DFT results

[DFT-PBEsol] KCdAs (P4/nmm): mean atomic volume = 26.8 Å3/atom
[SOGGA] CaAuInGa (C2/m, no. 12), (110) slab, 8.2 Å film (remark: doubtful): D(E) averaged from about 0.2 eV below to about 0.2 eV above E_F = 0.457 states/eV per atom
[DFT-HSE06] PdAgF₄, (100)-cut slab, about 11 Å thick ({110} on the underlying tetragonal axes): theoretical band gap E_g = 0.00 eV
[DFT-r2SCAN] Y₂Ga₂Se (R-3m, no. 166), (11-20) slab, 8.2 Å film: D(E) averaged from about 0.2 eV below to about 0.2 eV above E_F = 0.454 states/eV per atom
[DFT-r2SCAN] Sr₂Mg₄Sn₃Bi (P-4m2, no. 115), neutral V_Sr, 30-atom cell: D(E) averaged from about 0.4 eV below to about 0.4 eV above E_F = 0.267 states/eV per atom
[DFT-r2SCAN] RhCo₄ (I4/mmm, no. 139), (110) slab, 5.4 Å film: net magnetization = 1.80 μB per atom
[DFT-HSE06] Sc₂NiAl (P4/mmm, no. 123) (remark: doubtful: it includes the strain energy of another functional's geometry): formation energy from the elements = -0.51 eV/atom
[TM] BaFeCoP₂ (I-4m2, no. 119), neutral Co_Fe, 25-atom cell, from the pure elements (remark: doubtful: it includes the strain energy of another functional's geometry): formation energy E_f = 0.03 eV